DFT results

Q: What does rev-vdW-DF2 give for V2MoSe4Te2 (space group P-6m2)?
A: The electronic DOS in a window of about ±0.2 eV centered on the Fermi energy is 0.490 states/eV per atom, the degree of spin polarisation around EF is -36.56 % and the maximum atom-resolved spin moment is 0.855 μ_B.

Task: estimate the r²SCAN result for magnesium tin oxide (MgSn5O6) (space group P4mm) (biaxial ε∥ = +1%, (001) plane).
Answer: average electron effective mass 0.37 mₑ

Q: What does SevenNet-l3i5 (machine-learned potential) give for Ag12NiIn3 intermetallic (space group P4/mmm)?
A: The Hill shear modulus is 13.15 GPa, the isotropic Young's modulus in the Voigt–Reuss–Hill (VRH) scheme is 37.55 GPa, the stiffness matrix element C11 is 105.4 GPa, the stiffness matrix element C12 is 76.64 GPa, the stiffness matrix element C13 is 80.18 GPa and the stiffness matrix element C33 is 100.2 GPa.

Q: What does HSE give for Ba2Au3 intermetallic (space group R-3m) (remark: doubtful: it includes the strain energy of another functional's geometry)?
A: The formation enthalpy is -0.70 eV/atom.

Q: What does rev-vdW-DF2 give for TeO3 (space group P-421c)?
A: The strong-absorption edge at α = 10 × 10⁴ cm⁻¹ is 1.334 eV, the optical reflectance for 589 nm light is 23.55 %, the 589 nm refractive index is 2.549, the k at 589 nm is 0.862, the 193 nm refractive index is 2.276 and the k at 193 nm is 0.961.

Q: What does HSEsol give for rubidium sodium cobalt hydride (Rb2NaCoH6) (space group P-3m1)?
A: The average electron effective mass is 0.52 mₑ.

Task: estimate the SOGGA11 result for AgAlO2 (space group P63/mmc) (+4.5% shear strain between [0001] and [11-20]) (remark: doubtful).
Answer: hole eff. mass (directional harmonic avg.) 7.170 mₑ

Q: What does MACE-MPA-0 (machine-learned potential) give for Pt2NiAgAl8 intermetallic (space group P2/m)?
A: The minimum optical phonon frequency ω_min at the Γ point (imaginary modes negative) is 45.77 cm⁻¹.